Calculated properties

[r2SCAN] Li2TiN2 (space group P-3m1), +2.4% uniaxial strain along [1-100], other dimensions held: mean NN distance = 2.003 Å, minimum first-shell distance around Ti = 2.108 Å, longest center-to-vertex distance in the Ti coordination polyhedron = 2.142 Å
[PET-OMAD-S (machine-learned potential)] monoclinic NaAuS₂ (space group C2/m): bulk modulus = 32 GPa
[PET-OMAD-S+D3(BJ) (machine-learned potential)] rhombohedral Hg₂Zn₃STe₄ (space group R3m): volume = 27.6 Å3/atom
[HSE06] cubic Ba₂LuPO₆ (space group Fm3̄m), +1.6% isotropic strain within the (001) plane: lowest zone-center optical phonon frequency (negative if imaginary) = 130.6 1/cm